At the PBE+SOC level, NbMoSSe3 (P3m1) shows a theoretical band gap of 0.0 eV. At the AM05 level, AlTi (R-3m, No. 166) shows an energy of formation of -0.2 eV/atom. Experimentally, AlTi (P4/mmm) has a formation enthalpy of -74.5 kJ/mol. According to MACE-MPA-0 (machine-learned potential), SnGeO4 (Pnc2, No. 30) has an energy of formation of -1.7 eV/atom. According to LAK, monoclinic CsH2PO4 (P21/m, No. 11) ([001]–[010] shear strain: +2.25%) has a mean electron mass of 0.46 m_e. At the r²SCAN level, WV4TaC6 (P-6, No. 174) (-1.6% (0001) biaxial strain) shows a strain normal to the (0001) plane of 0.734 %. At the GFN1-xTB (tight binding) level, SnSi3CGe3 (R3m, No. 160) shows a lowest optical phonon at the zone centre (negative if imaginary) of 46.25 cm⁻¹. At the PBEsol level, Si2CO6 (C222, No. 21) shows a longest distance from Si to its first shell of neighbours of 1.615 Å. At the PBE level, BiLiO3 (R-3, No. 148) shows a volume of 13 Å³/atom. According to PBE0@PBE, In4Se3S (P3m1, No. 156) ([11-20]–[0001] shear strain: +6.75%) has a theoretical smallest direct gap of 1.796 eV. According to PET-OMAD-S (machine-learned potential), Cd2Hg2S3Se (P3m1, No. 156) has a bulk modulus of 56 GPa. At the PET-OMat-S (machine-learned potential) level, Ni4Co4Si3Ge (Pm, No. 6) shows a volume of 11 Å³/atom. At the PBE level, TaNb3N4 (Pmm2) shows a mean electron mass of 0.48 m_e. At the B3LYP level, Cd2SeTe (P-4m2) shows a theoretical band gap of 1.6 eV. At the PET-OMat-S (machine-learned potential) level, ScYN2 (P4/mmm) shows a shear modulus (Hill average) of 130.3 GPa, a Young's modulus (Hill average) of 311.3 GPa, an elastic constant C11 of 344.6 GPa, an elastic constant C12 of 76.66 GPa, an elastic constant C13 of 86.96 GPa and an elastic constant C33 of 340.5 GPa. According to HSE06@PBE, Hf2LaKO6 (Amm2, No. 38) has a theoretical band gap of 5.6 eV. According to PBEsol, AlB12C2 (R-3m, No. 166) (remark: doubtful) has a lattice constant c of 12.66 Å and a mean distance from the Al site to its 2 nearest neighbours of 1.826 Å. In the lab, AlB12C2 (R-3m) shows a = 5.63, c = 12.29 Å (rhombohedral, hexagonal axes). At the PBE+U level, NaNiRhF6 (P42nm) shows a theoretical gap between filled and empty bands at the mesh's k-points, which can be wider than the band gap (0 if under 0.1 eV) of 1.72 eV. According to PET-OMAD-S (machine-learned potential), marcasite-type CoAs2 (uniaxial strain ε = +2% along [100]) has an energy relative to the unstrained cell of 2.946 meV/atom and a uniaxial stress, positive in tension of 3.180 GPa. According to PBEsol, SnCdLa2O6 (P21/c, No. 14) has a volume of 14 Å³/atom. According to PBEsol, GaIn2N3 (P3m1, No. 156) has an elastic constant C44 of 50.80 GPa, a Poisson's ratio (Hill average) of 0.318, a Vickers hardness (empirical estimate) of 9.198 GPa, a longitudinal speed of sound in a polycrystal of 5.834 km/s, a transverse speed of sound in a polycrystal of 3.016 km/s and an elastic Debye temperature of 416.0 K. According to PBEsol, AlGa2ScO6 (P4/mmm, No. 123) (external pressure of 6 GPa) has a volume of 11 Å³/atom. At the r²SCAN level, Si3Ge2Sn (P3m1, No. 156) (-0.5% (0001) biaxial strain) shows a volume of 23 Å³/atom. According to PBE, TaNbP2 (P-6m2) (at 16 GPa) (remark: without LO-TO splitting) has a top optical phonon of 436 cm-1. At the PBEsol level, MoHfBaO6 (F-43m, No. 216) shows a theoretical band gap of 1.4 eV. At the PBE+SOC level, Ga2AgLiSi2 (P-3m1, No. 164) shows a theoretical band gap of 0.0 eV. According to PBE, a two-dimensional structure of Hf3S4Se2 (-0.5% in-plane uniaxial strain perpendicular to the shortest lattice vector) (remark: doubtful) has a mean electron mass of 0.40 m_e. According to PBEsol, Al2PAs (Pm, No. 6) has a density of 3.058 g/cm³ and a mean distance to the nearest neighbour of 2.402 Å. According to PBEsol, Al2GaAs3 (Imm2, No. 44) (external pressure of 4.5 GPa) has a longest distance from As to its first shell of neighbours of 2.415 Å and a change in volume of -5.419 %. According to PBEsol, GaAlAs2 (P3m1) (+1% biaxial strain in the (0001) plane) (remark: without LO-TO splitting) has a top optical phonon of 350 cm-1. At the PBE level, SnSiGe2 (P-4m2, No. 115) shows an energy of formation of 0.1 eV/atom. According to PBE, TlNaSb2Se4 (C2/m, No. 12) (uniaxial strain ε = +1% along [001]) has a volume of 29 Å³/atom. According to revPBE, NiCo2VSi2 (Pmc21, No. 26) (+2.4% (001) biaxial strain) has a net moment of 0.3 μB/atom.